compound, space group, functional, frequency of the strongest IR mode [1/cm], band strength A of the most intense IR absorption [km/mol], summed IR intensity ΣI_IR [km/mol], highest polar LO phonon frequency [1/cm]
Ba4CaF10, I4/m, r2SCAN, 189, 1178, 3483, 365
Ca6O8Zr, #225, r2SCAN, 288, 6745, 10952, 597
BrClPb, #62, r²SCAN+rVV10 and r²SCAN, 49, 168, 657, 210
LaNiO6Te, #5, r²SCAN+U and HSE06, 524, 1118, 6420, 741
MnS2Se2TiV, #8, r²SCAN and PBEsol+U, 267, 767, 2945, 392
B6Ba7O18Zr, #148, r2SCAN, 1298, 7007, 26684, 1350
KSbZn, #187, r²SCAN+rVV10 and r²SCAN, 215, 308, 414, 231
Cr3(P2O7)2, P-1, r²SCAN+U and HSE06, 927, 1660, 18932, 1314
K2NiF4-type HfO4Sr2, -, r2SCAN, 615, 1766, 6558, 735
Ba3Rh2WO9, P63/mmc, r2SCAN, 650, 3314, 15611, 754
GeO8Ti3, #21, r2SCAN, 289, 3562, 21172, 851
AsCaCrO5, #15, r²SCAN+U and HSE06, 624, 1551, 5963, 887